Relaxed structures from a DFT study of O on Te's site in Mg3CdTe4 (P-43m)

They can include metastable forms and reference structures, such as a clean host or a free molecule. Learned potentials proposed many of the starting structures, and made any amorphous part.

A periodic cell (Cd6Mg18OTe23, charge -1, net moment 1 μB), relaxed in HSE06 with forces of up to 0.13 eV/Å left:
48
Lattice="6.4584 -6.4584 6.4584 6.4584 -6.4584 -6.4584 6.4584 12.9167 0" pbc="T T T"
Cd 6.682 -6.244 -6.313
Te 11.205 -1.721 -4.856
Te 11.293 4.852 -4.875
O 8.466 -4.453 -4.432
Mg 9.35 -5.949 -3.572
Mg 6.964 -3.565 -3.567
Mg 12.937 3.275 -3.277
Mg 9.717 6.48 -3.26
Mg 9.68 -0.033 -3.242
Mg 6.37 3.173 -3.145
Te 8.139 -7.937 -1.798
Te 4.975 -4.781 -1.786
Te 11.225 -4.865 -1.687
Te 8.076 -1.705 -1.687
Te 14.534 -1.656 -1.66
Te 11.298 1.637 -1.673
Te 8.088 4.815 -1.653
Te 4.662 1.633 -1.501
Mg 9.701 -9.594 -0.103
Cd 12.854 -6.528 -0.061
Mg 3.303 -3.229 -0.101
Cd 6.395 -0.092 -0.068
Cd 12.918 6.453 -0.057
Mg 9.685 -3.252 -0.011
Mg 16.106 -3.238 0.041
Cd 12.913 -0.01 -0.009
Mg 9.66 3.179 -0.001
Cd 6.399 6.401 -0.002
Mg 2.857 2.849 0.479
Te 14.466 -4.86 1.646
Te 8.078 -4.843 1.645
Te 11.274 -1.651 1.649
Te 8.066 1.537 1.626
Te 14.558 1.672 1.572
Te 11.27 4.816 1.592
Te 8.093 8.085 1.554
Te 11.408 -8.239 1.663
Te 4.668 -1.517 1.659
Mg 9.739 -6.539 3.212
Mg 6.375 -3.181 3.206
Mg 6.427 3.194 3.208
Mg 12.894 3.211 3.217
Mg 9.674 6.467 3.202
Mg 9.626 -0.106 3.306
Te 11.231 1.611 4.827
Te 14.535 4.804 4.798
Te 11.268 8.084 4.803
Te 8.097 -1.815 4.954

A periodic cell (Cd6Mg18OTe23, charge -2), relaxed in HSE06 with forces of up to 0.15 eV/Å left:
48
Lattice="6.4584 -6.4584 6.4584 6.4584 -6.4584 -6.4584 6.4584 12.9167 0" pbc="T T T"
Cd 6.857 -5.741 -6.242
Te 11.341 4.919 -4.963
Te 8.05 1.593 -4.791
O 8.736 -4.367 -4.116
Mg 6.997 -3.69 -3.599
Mg 9.492 -5.97 -3.406
Mg 12.855 -3.258 -3.257
Mg 12.904 3.311 -3.343
Mg 9.742 6.438 -3.301
Mg 9.693 -0.083 -3.24
Mg 6.356 3.149 -3.16
Te 8.115 -7.954 -1.784
Te 4.944 -4.788 -1.787
Te 8.05 -1.716 -1.688
Te 14.52 -1.665 -1.668
Te 11.305 1.635 -1.701
Te 8.076 4.807 -1.68
Te 11.331 -4.866 -1.567
Te 4.65 1.622 -1.528
Mg 3.255 -3.187 -0.152
Mg 9.7 -9.622 -0.127
Cd 6.386 -0.085 -0.091
Cd 12.891 6.456 -0.062
Cd 12.922 -6.595 0.003
Mg 9.663 -3.254 -0.015
Cd 12.911 -0.005 -0.013
Mg 9.649 3.164 -0.034
Cd 6.361 6.384 -0.022
Mg 16.133 -3.213 0.058
Mg 2.739 2.669 0.542
Te 8.05 8.095 1.494
Te 8.063 -4.854 1.64
Te 11.261 -1.645 1.645
Te 4.668 -1.52 1.644
Te 8.05 1.548 1.614
Te 14.551 1.664 1.578
Te 4.721 4.7 1.556
Te 11.25 4.791 1.572
Te 11.397 -8.283 1.675
Mg 9.608 6.456 3.132
Mg 9.713 -6.583 3.212
Mg 6.342 -3.198 3.205
Mg 12.91 3.229 3.23
Mg 9.592 -0.108 3.3
Te 11.158 8.078 4.696
Te 11.208 1.612 4.802
Te 14.465 4.856 4.815
Te 8.109 -1.845 4.933

A periodic cell (Cd6Mg18OTe23, charge +1, net moment 1 μB), relaxed in HSE06:
48
Lattice="6.4584 -6.4584 6.4584 6.4584 -6.4584 -6.4584 6.4584 12.9167 0" pbc="T T T"
Te 11.209 -1.683 -4.806
Te 7.98 1.597 -4.754
Te 11.267 4.8 -4.783
O 8.378 -4.406 -4.489
Mg 6.941 -3.483 -3.563
Mg 9.352 -5.763 -3.523
Mg 13.016 3.214 -3.264
Mg 12.912 -3.199 -3.218
Mg 9.688 0.006 -3.196
Mg 9.683 6.513 -3.211
Mg 6.362 3.186 -3.099
Te 8.266 -7.923 -1.892
Te 5.014 -4.777 -1.788
Te 11.247 -4.805 -1.676
Te 8.143 11.213 -1.683
Te 8.075 -1.694 -1.633
Te 14.592 -1.64 -1.63
Te 11.336 1.654 -1.648
Te 8.102 4.805 -1.624
Te 4.606 1.641 -1.405
Cd 6.504 -6.438 -0.058
Mg 3.327 -3.295 -0.059
Cd 6.548 0.091 -0.108
Mg 9.711 -9.563 -0.04
Cd 12.858 -6.481 -0.049
Mg 9.736 -3.205 0.026
Cd 12.927 -0.025 -0.001
Mg 9.707 3.202 0.012
Cd 6.389 6.377 -0.009
Mg 16.067 -3.287 0.076
Mg 2.854 2.98 0.541
Te 8.118 8.054 1.545
Te 8.135 -4.843 1.642
Te 14.593 1.667 1.561
Te 11.351 4.827 1.592
Te 11.419 -8.204 1.68
Te 11.297 -1.626 1.693
Te 8.104 1.581 1.689
Te 4.585 -1.492 1.76
Mg 9.78 -6.505 3.215
Mg 6.501 -3.162 3.201
Mg 12.909 3.152 3.194
Mg 9.685 6.438 3.167
Mg 9.67 -0.084 3.346
Te 4.803 -4.767 4.752
Te 11.252 1.636 4.864
Te 8.116 -1.773 4.983
Cd 12.568 6.096 6.076

A periodic cell (Cd6Mg18OTe23, charge +2), relaxed in HSE06 with forces of up to 0.27 eV/Å left:
48
Lattice="6.4584 -6.4584 6.4584 6.4584 -6.4584 -6.4584 6.4584 12.9167 0" pbc="T T T"
Te 12.508 6.062 -4.32
O 7.423 -5.495 -3.715
Mg 9.655 -0.037 -3.263
Mg 9.174 -6.292 -3.14
Mg 6.647 -3.737 -3.134
Mg 13.143 3.327 -3.01
Mg 9.794 6.726 -3.012
Te 14.432 -1.634 -1.764
Te 4.919 1.585 -1.775
Te 11.269 1.693 -1.751
Te 11.144 -4.874 -1.685
Te 8.082 -1.751 -1.714
Te 8.186 4.857 -1.712
Te 8.187 -8.104 -1.303
Te 4.832 -4.715 -1.295
Mg 15.691 -3.68 -0.511
Mg 3.584 3.595 -0.546
Cd 6.43 -0.117 -0.063
Cd 12.84 0.01 -0.084
Cd 12.756 -6.53 -0.025
Mg 9.682 -3.23 0
Mg 9.674 3.205 -0.042
Cd 6.495 6.399 -0.031
Mg 9.822 -9.771 0.151
Mg 3.16 -3.085 0.158
Cd 12.902 6.437 0.206
Te 8.039 1.601 1.526
Te 14.491 -4.897 1.577
Te 11.288 -1.623 1.589
Te 14.613 1.485 1.59
Te 4.789 4.791 1.572
Te 7.966 8.161 1.619
Te 8.117 -4.786 1.703
Te 4.589 -1.347 1.721
Te 11.223 4.745 1.673
Te 11.537 -8.345 1.75
Mg 9.826 -6.525 3.063
Mg 12.984 -3.17 3.139
Mg 6.357 -3.087 3.055
Mg 9.665 0.021 3.097
Mg 6.36 3.111 3.144
Mg 12.948 3.126 3.096
Mg 9.583 6.446 3.1
Te 8.203 -8.189 4.628
Te 11.171 8.185 4.619
Te 8 -1.557 4.708
Te 11.334 1.563 4.749
Cd 12.858 6.401 5.776

A periodic cell (Cd6Mg18OTe23, charge +1, net moment 1 μB), relaxed in DD-RSH-CAM with forces of up to 0.29 eV/Å left:
48
Lattice="6.4584 -6.4584 6.4584 6.4584 -6.4584 -6.4584 6.4584 12.9167 0" pbc="T T T"
Te 11.245 -1.703 -4.795
Te 11.251 4.791 -4.796
Te 7.992 1.607 -4.707
O 8.55 -4.51 -4.48
Mg 9.45 -5.914 -3.58
Mg 7.231 -3.553 -3.532
Mg 9.672 6.527 -3.267
Mg 12.929 -3.252 -3.21
Mg 9.741 -0.003 -3.196
Mg 13.012 3.24 -3.249
Mg 6.36 3.233 -3.082
Te 4.991 -4.621 -1.937
Te 8.159 -7.877 -1.818
Te 8.131 -1.67 -1.667
Te 11.327 1.682 -1.654
Te 11.226 -4.84 -1.627
Te 14.558 -1.645 -1.62
Te 8.132 4.84 -1.638
Te 4.672 1.664 -1.464
Mg 9.63 -9.581 -0.072
Cd 12.984 -6.411 -0.082
Cd 6.512 -6.446 -0.043
Mg 3.341 -3.193 -0.039
Mg 9.723 -3.18 0.032
Cd 6.439 -0.043 -0.037
Cd 12.879 -0.022 0.005
Mg 9.677 3.19 0.018
Cd 6.407 6.396 -0.005
Mg 16.054 -3.287 0.059
Mg 2.98 2.865 0.575
Te 8.116 8.108 1.524
Te 8.077 -4.78 1.642
Te 14.544 1.68 1.565
Te 11.28 4.87 1.584
Te 11.266 -1.621 1.72
Te 4.704 -1.489 1.675
Te 8.096 1.559 1.666
Te 11.406 -8.368 1.814
Mg 9.735 -6.421 3.236
Mg 6.412 -3.12 3.208
Mg 12.855 3.173 3.177
Mg 9.616 6.459 3.169
Mg 9.609 -0.092 3.363
Te 14.581 4.771 4.737
Te 11.204 8.155 4.75
Te 11.226 1.628 4.855
Te 8.094 -1.861 5.053
Cd 12.527 6.095 6.041

A periodic cell (Cd6Mg18OTe23), relaxed in DD-RSH-CAM with forces of up to 0.26 eV/Å left:
48
Lattice="6.4584 -6.4584 6.4584 6.4584 -6.4584 -6.4584 6.4584 12.9167 0" pbc="T T T"
Te 11.242 -1.69 -4.799
Te 7.997 1.599 -4.766
Te 11.242 4.799 -4.789
O 8.458 -4.459 -4.468
Mg 9.398 -5.891 -3.545
Mg 7.027 -3.525 -3.545
Mg 9.704 0.002 -3.21
Mg 13.011 3.259 -3.226
Mg 9.696 6.545 -3.206
Mg 6.38 3.195 -3.109
Te 8.172 -7.897 -1.796
Te 5.003 -4.743 -1.787
Te 11.249 -4.825 -1.673
Te 8.114 -1.685 -1.671
Te 11.323 1.67 -1.652
Te 14.578 -1.64 -1.638
Te 8.122 4.823 -1.634
Te 4.668 1.667 -1.452
Mg 9.683 -9.528 -0.038
Cd 12.856 -6.514 -0.045
Cd 6.471 -6.44 -0.049
Mg 3.368 -3.226 -0.037
Mg 9.718 -3.218 0.008
Cd 6.428 -0.066 -0.05
Cd 12.909 -0.018 -0.002
Mg 9.688 3.194 0.031
Cd 6.408 6.398 -0.005
Mg 16.062 -3.291 0.059
Mg 2.925 2.915 0.548
Te 8.104 8.113 1.543
Te 14.58 1.676 1.567
Te 11.297 4.839 1.624
Te 11.425 -8.227 1.703
Te 8.103 -4.816 1.653
Te 11.289 -1.638 1.687
Te 4.694 -1.487 1.695
Te 8.1 1.553 1.653
Mg 9.79 -6.456 3.207
Mg 6.464 -3.123 3.199
Mg 6.474 3.209 3.23
Mg 12.904 3.178 3.19
Mg 9.642 6.475 3.166
Mg 9.644 -0.092 3.332
Te 8.142 -8.136 4.767
Te 4.768 -4.75 4.758
Te 11.247 1.636 4.844
Te 8.132 -1.802 5.005
Cd 12.528 6.093 6.05

A periodic cell (Cd6Mg18OTe23, charge -1, net moment 1 μB), relaxed in DD-RSH-CAM with forces of up to 0.33 eV/Å left:
48
Lattice="6.4584 -6.4584 6.4584 6.4584 -6.4584 -6.4584 6.4584 12.9167 0" pbc="T T T"
Cd 6.683 -6.243 -6.313
Te 11.202 -1.725 -4.851
Te 11.29 4.849 -4.872
Te 8.012 1.603 -4.808
O 8.468 -4.45 -4.432
Mg 9.348 -5.943 -3.575
Mg 6.971 -3.567 -3.571
Mg 12.938 3.275 -3.278
Mg 9.717 6.48 -3.26
Mg 9.68 -0.033 -3.243
Mg 6.369 3.172 -3.144
Te 8.142 -7.939 -1.804
Te 4.972 -4.777 -1.792
Te 11.221 -4.859 -1.692
Te 8.082 -1.708 -1.691
Te 14.537 -1.661 -1.664
Te 11.293 1.64 -1.677
Te 8.092 4.81 -1.658
Te 4.657 1.638 -1.502
Mg 9.701 -9.593 -0.103
Cd 12.853 -6.526 -0.061
Mg 3.303 -3.229 -0.101
Cd 6.396 -0.092 -0.068
Cd 12.918 6.453 -0.058
Mg 9.684 -3.252 -0.01
Mg 16.107 -3.238 0.04
Cd 12.912 -0.011 -0.009
Mg 9.661 3.179 -0.001
Cd 6.399 6.399 -0.002
Mg 2.855 2.848 0.487
Te 8.071 1.541 1.63
Te 14.562 1.676 1.577
Te 11.266 4.811 1.597
Te 8.098 8.088 1.559
Te 11.405 -8.244 1.667
Te 8.082 -4.839 1.65
Te 11.269 -1.655 1.654
Te 4.664 -1.52 1.663
Mg 9.74 -6.539 3.213
Mg 6.375 -3.18 3.207
Mg 6.426 3.194 3.208
Mg 12.893 3.211 3.218
Mg 9.674 6.466 3.203
Mg 9.625 -0.107 3.307
Te 11.227 1.613 4.823
Te 14.537 4.801 4.794
Te 11.264 8.086 4.799
Te 8.101 -1.819 4.953

A periodic cell (Cd6Mg18OTe23, charge -2), relaxed in DD-RSH-CAM with forces of up to 0.20 eV/Å left:
48
Lattice="6.4584 -6.4584 6.4584 6.4584 -6.4584 -6.4584 6.4584 12.9167 0" pbc="T T T"
Cd 6.828 -5.77 -6.273
Te 11.328 4.908 -4.955
Te 8.057 1.602 -4.789
O 8.725 -4.393 -4.121
Mg 7.018 -3.704 -3.597
Mg 9.489 -5.966 -3.403
Mg 12.909 3.314 -3.345
Mg 9.74 6.445 -3.299
Mg 9.699 -0.075 -3.243
Mg 6.359 3.15 -3.157
Te 8.117 -7.956 -1.787
Te 4.941 -4.784 -1.791
Te 8.069 -1.716 -1.694
Te 14.528 -1.668 -1.673
Te 11.306 1.642 -1.703
Te 8.077 4.808 -1.681
Te 11.327 -4.85 -1.573
Te 4.647 1.63 -1.533
Mg 9.701 -9.612 -0.118
Mg 3.257 -3.188 -0.145
Cd 6.392 -0.083 -0.096
Cd 12.891 6.459 -0.056
Cd 12.924 -6.585 0.002
Mg 9.665 -3.252 -0.009
Mg 16.134 -3.214 0.048
Cd 12.91 -0.008 -0.014
Mg 9.651 3.169 -0.038
Cd 6.353 6.373 -0.015
Mg 2.726 2.645 0.564
Te 8.051 8.099 1.495
Te 4.665 -1.517 1.643
Te 8.059 1.558 1.617
Te 14.556 1.667 1.579
Te 4.71 4.69 1.567
Te 11.241 4.788 1.583
Te 11.398 -8.281 1.679
Te 8.07 -4.845 1.653
Te 11.258 -1.652 1.656
Mg 9.605 6.459 3.134
Mg 9.721 -6.582 3.215
Mg 6.347 -3.182 3.207
Mg 6.401 3.203 3.2
Mg 12.902 3.221 3.226
Mg 9.589 -0.108 3.301
Te 11.145 8.098 4.68
Te 11.204 1.611 4.8
Te 14.476 4.836 4.797
Te 8.115 -1.84 4.927

A periodic cell (Cd6Mg18OTe23, charge +1, net moment 1 μB), relaxed in DD-RSH-CAM with forces of up to 0.14 eV/Å left:
48
Lattice="6.4584 -6.4584 6.4584 6.4584 -6.4584 -6.4584 6.4584 12.9167 0" pbc="T T T"
Te 11.212 -1.682 -4.795
Te 7.983 1.602 -4.753
Te 11.255 4.794 -4.783
O 8.386 -4.376 -4.473
Mg 6.954 -3.47 -3.562
Mg 9.352 -5.719 -3.521
Mg 13.01 3.214 -3.271
Mg 12.914 -3.2 -3.213
Mg 9.691 0.011 -3.199
Mg 9.683 6.511 -3.21
Mg 6.364 3.183 -3.094
Te 8.301 -7.935 -1.927
Te 5.016 -4.774 -1.797
Te 11.243 -4.797 -1.676
Te 11.332 1.663 -1.65
Te 8.147 11.208 -1.693
Te 8.087 -1.693 -1.638
Te 14.593 -1.64 -1.633
Te 8.109 4.799 -1.625
Te 4.599 1.643 -1.404
Cd 6.507 -6.44 -0.068
Mg 3.32 -3.301 -0.067
Cd 6.551 0.099 -0.12
Mg 9.726 -9.573 -0.042
Cd 12.858 -6.488 -0.047
Mg 9.736 -3.201 0.029
Cd 12.924 -0.021 0.005
Mg 9.704 3.196 0.018
Cd 6.394 6.382 -0.011
Mg 16.065 -3.29 0.072
Mg 2.855 2.987 0.565
Te 8.116 8.06 1.545
Te 8.137 -4.84 1.639
Te 14.601 1.67 1.561
Te 11.348 4.819 1.591
Te 11.412 -8.207 1.685
Te 11.295 -1.634 1.704
Te 8.104 1.577 1.701
Te 4.541 -1.516 1.806
Mg 9.781 -6.498 3.218
Mg 6.509 -3.173 3.214
Mg 12.912 3.148 3.19
Mg 9.675 6.433 3.156
Mg 9.67 -0.088 3.35
Te 4.792 -4.775 4.735
Te 11.249 1.64 4.856
Te 8.121 -1.781 4.984
Cd 12.548 6.08 6.058

A periodic cell (Cd6Mg18OTe23, charge +2), relaxed in DD-RSH-CAM with forces of up to 0.18 eV/Å left:
48
Lattice="6.4584 -6.4584 6.4584 6.4584 -6.4584 -6.4584 6.4584 12.9167 0" pbc="T T T"
Te 12.54 6.09 -4.316
O 7.408 -5.511 -3.696
Mg 9.653 -0.041 -3.263
Mg 9.153 -6.293 -3.131
Mg 6.649 -3.76 -3.126
Mg 13.143 3.335 -3.012
Mg 9.804 6.724 -3.016
Te 14.43 -1.64 -1.772
Te 4.917 1.589 -1.785
Te 11.267 1.699 -1.76
Te 11.131 -4.871 -1.695
Te 8.081 -1.761 -1.722
Te 8.194 4.857 -1.722
Te 8.192 -8.114 -1.297
Te 4.824 -4.71 -1.29
Mg 3.589 3.601 -0.556
Mg 15.69 -3.681 -0.518
Cd 6.425 -0.116 -0.063
Cd 12.845 0.014 -0.082
Cd 12.753 -6.534 -0.024
Mg 9.68 -3.23 0
Mg 9.674 3.205 -0.045
Cd 6.5 6.407 -0.027
Mg 9.829 -9.77 0.156
Mg 3.16 -3.078 0.159
Cd 12.901 6.437 0.211
Te 8.042 1.605 1.528
Te 14.499 -4.892 1.575
Te 11.287 -1.63 1.59
Te 14.62 1.492 1.597
Te 4.782 4.788 1.57
Te 7.976 8.169 1.626
Te 8.121 -4.783 1.71
Te 4.577 -1.344 1.726
Te 11.216 4.74 1.678
Te 11.54 -8.355 1.759
Mg 9.828 -6.533 3.064
Mg 12.987 -3.17 3.135
Mg 6.348 -3.087 3.052
Mg 9.665 0.017 3.091
Mg 6.353 3.109 3.14
Mg 12.947 3.127 3.097
Mg 9.584 6.447 3.103
Te 8.204 -8.193 4.626
Te 11.166 8.188 4.62
Te 8.001 -1.561 4.697
Te 11.329 1.562 4.741
Cd 12.869 6.412 5.782

A periodic cell (Cd6Mg18OTe23, charge +1, net moment 1 μB), relaxed in HSE06 with forces of up to 0.12 eV/Å left:
48
Lattice="6.4584 -6.4584 6.4584 6.4584 -6.4584 -6.4584 6.4584 12.9167 0" pbc="T T T"
Te 11.263 -1.693 -4.811
Te 11.242 4.801 -4.785
Te 7.992 1.592 -4.715
O 8.559 -4.498 -4.47
Mg 9.466 -5.943 -3.567
Mg 7.199 -3.539 -3.52
Mg 9.667 6.551 -3.256
Mg 9.748 -0.006 -3.206
Mg 13.013 3.25 -3.24
Mg 6.372 3.232 -3.091
Te 4.994 -4.638 -1.902
Te 8.168 -7.879 -1.803
Te 8.138 -1.67 -1.655
Te 11.325 1.683 -1.651
Te 17.651 1.704 -1.693
Te 11.245 -4.86 -1.618
Te 14.557 -1.644 -1.622
Te 8.129 4.848 -1.635
Te 4.682 1.655 -1.47
Cd 12.987 -6.438 -0.081
Cd 6.44 -0.052 -0.051
Mg 9.639 -9.565 -0.033
Cd 6.505 -6.442 -0.046
Mg 3.332 -3.198 -0.049
Mg 9.73 -3.201 0.035
Cd 12.878 -0.024 -0.012
Mg 9.669 3.192 0.022
Cd 6.408 6.409 -0.02
Mg 16.051 -3.285 0.067
Mg 3.002 2.875 0.545
Te 8.098 8.117 1.518
Te 8.075 -4.795 1.64
Te 14.524 1.679 1.565
Te 11.273 4.885 1.578
Te 11.279 -1.62 1.707
Te 4.713 -1.497 1.672
Te 8.085 1.547 1.657
Te 11.419 -8.339 1.812
Mg 9.743 -6.441 3.223
Mg 6.42 -3.137 3.212
Mg 6.47 3.2 3.247
Mg 12.843 3.19 3.175
Mg 9.607 6.474 3.165
Mg 9.612 -0.094 3.352
Te 14.563 4.784 4.747
Te 11.22 1.633 4.852
Te 8.113 -1.861 5.042
Cd 12.495 6.088 6.039
